Simulation summary

Crystal  Symmetry  System  Theory  Result  measured
ReOs3Si4  R3  -  r2SCAN  total magnetic moment per atom 0.00 μB/atom  -
GeSi2O6  C2  wavelength: 248, thickness: 2000, diameter: 50, bias: 3, gap: HSE06, bands: semilocal  AMSET (on r2SCAN's bands)  μ_n (photodiode) 75.4 cm²/Vs; hole mobility in the photodiode 2.4 cm²/Vs  -
alpha-Ti  P63/mmc  (11-20) surface  r2SCAN  surface energy γ 2.03 J m-2  Ti (P63/mmc): mean surface energy = 1.7 J/m²
Ho2RuZn3  No. 166  -  r2SCAN  D_calc 9.78 g/cm3; signed distance to the hull of all other phases (positive above) 5 meV/atom; total density of states (TDOS) at E_F 0.49 per eV per atom  -
NaCe4S5  No. 87  temperature: 300  PBEsol  PBEsol-BTE ratio of four-phonon to total scattering for heat-transporting modes at T = 300 K 14.6 %; phonon mean free path at 50% cumulative lattice thermal conductivity at 300 K (BTE, PBEsol) 217.8 nm  -
C8N2F4 (012) surface  No. 19  -  r2SCAN+rVV10  surface energy γ 0.13 J m-2  -
SrLa2Te4  No. 122  -  r2SCAN  r2SCAN phonon thermal conductivity in the a direction at 300 K from Boltzmann transport theory 1.02 W/(m·K); lattice thermal conductivity along the b axis at 300 K (BTE, r2SCAN) 1.02 W/(m·K); c-axis κ_lat at 300 K from first-principles Boltzmann transport (r²SCAN) 1.05 W/(m·K); thermal-conductivity-weighted median phonon mean free path at 300 K from r2SCAN BTE calculations 8.2 nm; isotopically pure average lattice thermal conductivity at 300 K (r2SCAN, BTE) 1.04 W/(m·K); r2SCAN four-phonon scattering fraction for heat-carrying modes at 300 K 9.54 %  -
BaLa2O4  No. 62  -  r2SCAN's bands fitted to HSE06's (with spin-orbit coupling)  E_g of the adopted band structure in HSE06 with spin-orbit interaction 4.50 eV  -